HSE06 run on LaCdInGaAl4 in P4mm (remark: doubtful: it includes the strain energy of another functional's geometry) finished: energy of mixing from LaCdGa2Al4 and LaCdIn2Al4 in the P4/mmm structure = 2.833 meV/atom